Task: estimate the HSE06 ΔSCF on r²SCAN+rVV10 geometries result for a C atom (bonded to 3 H and O) of intact adsorbed MeOH on fluorinated anatase TiO₂ (101), terminal F density 5.2 nm⁻², bridging F density 5.2 nm⁻² (coverage 0.86 × 10¹⁴ cm⁻²) (remark: not checked against measurements).
Answer: shift in carbon 1s binding energy from that of C bonded to 3 H and O in methanol vapor 0.55 eV

Q: What does r2SCAN give for an O atom (bonded to 2 In and 2 Ga; 2.59 Å from the defect) at an O vacancy holding one H (charge +1; as H on metal; the missing O was bonded to 2 In, 1 Ga and 1 Zn; nearest metals Ga at 1.8 Å, Zn at 2.1 Å, In at 2.2 Å, In at 2.5 Å and In at 3.4 Å) in amorphous indium gallium zinc oxide with an atomic ratio of In:Ga:Zn = 3:2:1 (remark: not checked against measurements; a learned potential made the glass; without the cell's charged background, about 0.2 eV higher per unit of positive charge; with the core hole its sign may differ)?
A: The initial-state O 1s binding energy relative to the average for oxygen in the defect-free film is 0.16 eV and the change in the atom's initial-state O 1s binding energy on introducing the defect is 0.30 eV.

Task: estimate the HSE06 result for an Oᵢ-Zr_{La} pair in hexagonal lanthana (charge 0, spin 1/2, about Cs symmetry, nucleus: La with 7 O at 2.37 to 2.72 Å, 2.42 Å from the atom with the most spin) (remark: this charge is never the stable one; the isotropic part lacks core polarization).
Answer: lanthanum-139 principal hyperfine constant closest to zero 40.4 MHz, intermediate-magnitude principal value of the ¹³⁹La hyperfine tensor 40.7 MHz and ¹³⁹La A-tensor principal component (largest in magnitude) 104 MHz

Task: estimate the RPBE//r²SCAN+rVV10 result for the reaction O-SnBr3* + NH3 → O-SnBr2(NH2)* + HBr (co-reactant's ligand exchange; following O-H* + SnBr4 → O-SnBr3* + HBr; the grafted Sn is bonded to one O of the surface) on OH-terminated α-cristobalite SiO₂(101) with 4.9 OH nm⁻² as single silanols (lateral cell size 1.63 nm²) (remark: r2SCAN+rVV10 missed its lab check on barriers).
Answer: ΔE‡ relative to the adsorbed reactants 1.36 eV, transition-state energy relative to the separated reactants 0.74 eV, ΔE‡_rev (adsorbed products → TS) 0.06 eV and overall ΔE‡ including the desorption step (greatest rise from any state to any that follows it) 1.36 eV

Task: estimate the r²SCAN on HSE06 geometries result for a V_{N}-Mg_{Al} pair in 2H-aluminum nitride (charge -1, spin 1/2, about Cs symmetry, nucleus: Al with 4 N at 1.88 to 1.89 Å, 3.04 Å from the atom with the most spin) (remark: the sign means little, as η is near 1).
Answer: e²qQ/h of ²⁷Al -0.81 MHz

Task: estimate the transition-state theory with Eckart tunneling on ωB97M-V//ωB97X-D3(BJ) result for the gas-phase ligand exchange Sc(Me-amd)Cp2 + Si2H6 → ScHCp2 + CH3NC(CH3)N(CH3)SiH2SiH3 (Me-amd: N,N'-dimethylacetamidinate) (remark: not checked against measurements).
Answer: log10(k_∞/cm³ molecule⁻¹ s⁻¹) at 100 °C -28.5, log10(k_∞/cm³ molecule⁻¹ s⁻¹) at 200 °C -24.4, log10(k_∞/cm³ molecule⁻¹ s⁻¹) at 300 °C -22.7 and log10(k_∞/cm³ molecule⁻¹ s⁻¹) at 400 °C -21.7

Task: estimate the r²SCAN+rVV10 result for a t-HfO₂ (112) slab in vacuum (P42/nmc, 8 cation layers) (Miller indices refer to a 3.6 × 3.6 × 5.2 Å cell, 3 O per 36 Å² cell on each surface replaced by 2 F each) (remark: not checked against measurements; it may have no barrier to the lower form; only metastable).
Answer: ⟨M–O⟩ bond length of 3-coordinated O at the higher-vacuum-level termination 2.05 Å and mean atoms-in-molecules (AIM) charge per O atom bonded to 3 cations at the face whose vacuum level lies higher -1.29 e

Task: estimate the PBE0-D3(BJ)//ωB97X-D3(BJ) result for the gas-phase dissociative electron attachment e⁻ + Pt(MeCp)HMe2 → Pt(MeCp)Me2⁻ + H (remark: not checked against measurements).
Answer: thermodynamic energy threshold E_thr at 0 K 1.27 eV

Task: estimate the rev-vdW-DF2 result for a single Nb atom adsorbed on bare Ge(100) in the p(2×2) asymmetric-dimer reconstruction (unreacted with the surface) (remark: the same calculation in r2SCAN+rVV10 missed its lab check; may include a change of the surface itself; the program warned about an electronic state).
Answer: energy gain on adsorption of an isolated atom, E(slab) + E(free atom) − E(adatom/slab) 6.12 eV

Q: What does PBEsol give for in-plane Zr diffusion in the Σ5 (310)/[001] symmetric tilt GB of BCC Mo (remark: the same calculation in r2SCAN missed its lab check)?
A: The migration energy of the Zr–vacancy pair on Mo sites along [001] is 2.53 eV and the migration energy of the Zr–vacancy pair on Mo sites along [13̄0] is 2.70 eV.

Task: estimate the harmonic transition-state theory on rev-vdW-DF2 result for the reaction AlH3(N(CH3)3)* → AlH2(N(CH3)3)* + H* on Al-terminated RuAl(100) precovered with 2.5 Me-amd per nm² (1.61 nm² cell, Me-amd: N,N'-dimethylacetamidinate) (remark: this method missed its lab check on clean surfaces' barriers; any barrier to entering the layer is left out; may be too fast, as any rise to the separated fragments isn't counted).
Answer: log10 of the probability of reaction per impinging gas molecule at 300 °C, provided the layer does not block it 0.0

Task: estimate the r²SCAN+rVV10 result for the reaction Zr* + 4 F* + 4 SiI4(g) → Zr vacancy + ZrI4(g) + 4 SiFI3(g) at a top Zr atom (originally bonded to 6 F) on ZrF₄(1̄11) in the β phase (A = 1.80 nm² per surface cell) (remark: this method missed its lab check on which materials etch).
Answer: overall reaction energy per atom removed 1.60 eV

Task: estimate the r²SCAN+rVV10 on rescaled r²SCAN geometries result for one F atom captured by the Si monovacancy in zirconium disilicide [Cmcm] (lowest-energy Si site, F coordinated by 2 Zr and 3 Si, vacancy formation energy included, F referenced to F₂ gas and Si to the pure element) (remark: not checked against measurements).
Answer: solution energy without ZPE correction -1.99 eV and ZPE-corrected solution energy (ZPE from r2SCAN) -1.97 eV

Q: What does rev-vdW-DF2 give for the elementary step AlH₃Br* → AlH₂Br* + H* on D0₂₃-type ZrAl₃(110) with Al termination (remark: this method missed its lab check)?
A: The E_a from the adsorbed reactant is 0.07 eV.

Q: What does harmonic transition-state theory on rev-vdW-DF2 give for the reaction Si₃H₈* → SiH₃SiH₂SiH₂* + H* on Ni-terminated δ-Ni₂Si(100) (axes b < a < c) precovered with 5.7 CO per nm² (lateral cell area: 1.05 nm²) (remark: this method missed its lab check on clean surfaces' barriers; the layer rearranges into a higher form than its reference, and a lower one may exist; it may split as it lands)?
A: The log10 k_f(200 °C) in s⁻¹ is 12.6, the log10 k_f(300 °C) in s⁻¹ is 12.7 and the log10 k_f(400 °C) in s⁻¹ is 12.7.

Q: What does rev-vdW-DF2 give for SiH2Cl2 adsorbed on Ru/Si-terminated CsCl-type RuSi(110) precovered with 16.5 Ru per nm² (lateral cell area: 0.97 nm²) (remark: the program warned about an electronic state; an adsorbed state may be short-lived; it may split as it lands)?
A: The shortest adsorbate-to-substrate Cl–Ru bond distance is 2.53 Å, the intramolecular Cl–Si bond length of the adsorbed species is 2.09 Å and the r_max(Si–H), adsorbate-internal bonds is 1.49 Å.